Computed values

Task: estimate the PBEsol result for Si: silicon with 2 Cu and 1 H added, in charge state −1, structure 2db24b.
Answer: ΔE vs. initial structure -0.31 eV

Task: estimate the PBEsol result for HfO2: monoclinic HfO2 with 1 C and 2 F added, structure e1b417.
Answer: ΔE vs. initial structure -2.65 eV